## low-cristobalite SiO₂(101) with 4.9 single silanol groups per square nanometre, reaction O-Zr(C5H5)(NMe2)2* + O3 → O-Zr(C5H5)(NMe2)(NMeCH2-OOOH)* (oxidant's insertion; following O-H* + ZrCp(NMe2)3 → O-Zr(C5H5)(NMe2)2* + HNMe2; the grafted Zr is bonded to one O of the surface), 1.63 nm² cell
transition-state theory on HSE06-D3(BJ)//r2SCAN+rVV10 results
remark: not checked against measurements; a lower path may exist; an electron probably moves on adsorption; one determinant describes ozone poorly; the surface has already gained unpaired spins
log10[k(100 °C)/s⁻¹], starting from the adsorbed state: 4.1
log10[k(200 °C)/s⁻¹], starting from the adsorbed state: 5.8
log10[k(300 °C)/s⁻¹], starting from the adsorbed state: 6.9
log10[k(400 °C)/s⁻¹], starting from the adsorbed state: 7.6

## bare Ir(111), reaction NMe2* + H* → HNMe2 (ligand's removal by adsorbed hydrogen; following HNMe2 → NMe2* + H*), 1.02 nm² cell
transition-state theory on rev-vdW-DF2//r2SCAN+rVV10 results
remark: not checked against measurements; the products lie above the transition state
log10 of the rate constant in s⁻¹ at 100 °C: 5.6
log10 of the rate constant in s⁻¹ at 200 °C: 7.3
log10 of the rate constant in s⁻¹ at 300 °C: 8.4
log10 of the rate constant in s⁻¹ at 400 °C: 9.1

## H-covered Si(001)-2×1, reaction SnCl2(g) + H* → SnHCl2* (insertion in a surface bond) at a surface Ge atom next to Si, 2.36 nm² cell
transition-state theory on HSE06-D3(BJ)//r2SCAN+rVV10 results
remark: not checked against measurements
base-10 log of the elementary-step rate constant, in s⁻¹, from the adsorbed initial state at 800 °C: 6.0
base-10 log of the elementary-step rate constant, in s⁻¹, from the adsorbed initial state at 1000 °C: 7.0

## Si(111) with a full layer of H, one on each top Si atom, etch step (*Si)SiH(OH)2 + HF(g) + H2O(g) → *SiH + H2O(g) + SiHF(OH)2(g) (HF breaking the last Si-Si back bond, with H2O as the proton's relay), 1.15 nm² cell
transition-state theory on rev-vdW-DF2//r2SCAN+rVV10 results
remark: r2SCAN+rVV10 missed its lab check on barriers; a lower path may exist
log10 of the kinetic constant in s⁻¹ for the adsorbed molecule passing over the barrier at 25 °C: -17.1
log10 of the kinetic constant in s⁻¹ for the adsorbed molecule passing over the barrier at 250 °C: -4.8
log10 of the kinetic constant in s⁻¹ for the adsorbed molecule passing over the barrier at 600 °C: 1.7

## amorphous Si₃N₄ functionalized with NH₂ (4.3/nm²) and NH (4.3/nm²), etch step (*N)SiF3 + HF(g) + H2O(g) → *NH + H2O(g) + SiF4(g) (HF breaking the last Si-N back bond, with H2O as the proton's relay; once the site has reacted with 2 HF; the site also has a dative bond to *NH2), at the Si that starts bonded to F at 1.61, F at 1.61, F at 1.63, N at 1.72 and N at 2.15 Å, whose 1.72 Å bond breaks, 1.16 nm² cell
transition-state theory on HSE06-D3(BJ)//r2SCAN+rVV10 with a CCSD(T) cluster correction results
remark: r2SCAN+rVV10 missed its lab check on barriers; a higher saddle may lie on the way; its edge-sharing tetrahedra may be unusually reactive; one patch of a glass that a learned potential made; one site of one small amorphous model; the surface is metastable, as it has a lower form
log base 10 of the per-second reaction rate constant of the adsorbed species at 25 °C: -12.5
log base 10 of the per-second reaction rate constant of the adsorbed species at 250 °C: -2.1
log base 10 of the per-second reaction rate constant of the adsorbed species at 600 °C: 3.3

## H-covered Si(001)-2×1, reaction H* + H* → H2(g) (recombinative desorption) at neighbouring atoms of two dimers in one row (Si-H and Sn-H), 2.36 nm² cell
transition-state theory on HSE06-D3(BJ)//r2SCAN+rVV10 with a ωB97M-V cluster correction results
remark: r2SCAN+rVV10 missed its lab check on barriers
log10 of the rate constant in s⁻¹ at 400 °C: -2.0
log10 of the rate constant in s⁻¹ at 600 °C: 1.6
log10 of the rate constant in s⁻¹ at 800 °C: 3.9
log10 of the rate constant in s⁻¹ at 1000 °C: 5.5

## hydroxylated monoclinic HfO2(-111), with 2.3 terminal OH and 2.3 bridging OH per nm², reaction O-H* + Hf(NEtMe)4 → O-Hf(NEtMe)3* + HNEtMe (first ligand exchange), 1.31 nm² cell
transition-state theory on rev-vdW-DF2//r2SCAN+rVV10 results
remark: r2SCAN+rVV10 missed its lab check on barriers; a lower path may exist
log10[k(100 °C)/s⁻¹], starting from the adsorbed state: 11.6
log10[k(200 °C)/s⁻¹], starting from the adsorbed state: 11.8
log10[k(300 °C)/s⁻¹], starting from the adsorbed state: 12.0
log10[k(400 °C)/s⁻¹], starting from the adsorbed state: 12.1